DFT results

crystal  space group  case  functional  remark  surface energy σ [J/m2]
hexagonal AuCuGa₂O₄  P6̄m2  (112̄0) slab, film thickness 4.5 Å  DFT (r2SCAN)  -  1.21
tetragonal Pd₅Cu₄  I4/mmm  (101) slab, film thickness 6.7 Å  HSE03  doubtful: it includes the strain energy of another functional's geometry  1.51
orthorhombic PtGeTe  Pca2₁  (010) slab, film thickness 12.6 Å  MACE-MPA-0 (machine-learned potential)  -  0.40
tetragonal YPtAu₂  I4/mmm  (100) slab, film thickness 4.1 Å  DFT (PBEsol)  -  1.46
tetragonal Ba₃O₂  I4₁md  (110) slab, film thickness 5.5 Å  DFT (PBEsol)  -  0.28
tetragonal Sr₂PdIn₂Sn₄  I4/mmm  (101) slab, film thickness 22.7 Å  r2SCAN+D3(BJ)-ATM  -  0.61
hexagonal Sc₂CS  P6₃/mmc  (112̄0) slab, film thickness 3.4 Å  N12  doubtful: it includes the strain energy of another functional's geometry  1.21
Zr2Zn3  Fdd2  (110) surface, 7.7 Å film  DFT (PBEsol)  -  1.87
tetragonal Co₄Ni₅  I4/mmm  (100) slab, film thickness 14.7 Å  DFT-LDA  doubtful: it includes the strain energy of another functional's geometry  3.32
cubic PtCuAl  F4̄3m  (110) slab, film thickness 8.2 Å  PET-OMat-S (machine-learned potential)  -  1.13
ScAsSe  Pnma  (001) surface, 18.1 Å film  DFT (PBEsol)  -  0.81
hexagonal Fe₃As  P6₃/mmc  (101̄0) slab, film thickness 13.0 Å  mBEEF  doubtful: it includes the strain energy of another functional's geometry  0.78
monoclinic Rh₂CuAl₈  C2/m  (010) slab, film thickness 20.4 Å  AM05  -  1.34
tetragonal SrAu₂P  I4̄m2  (100) slab, film thickness 8.7 Å  DFT (r2SCAN)  -  0.79
orthorhombic TiAu₂Zn₂  Cmcm  (001) slab, film thickness 8.6 Å  rev-vdW-DF2  doubtful: it includes the strain energy of another functional's geometry  1.39
orthorhombic Ca₂PtP  Amm2  (010) slab, film thickness 6.4 Å  HISS  doubtful: it includes the strain energy of another functional's geometry  0.92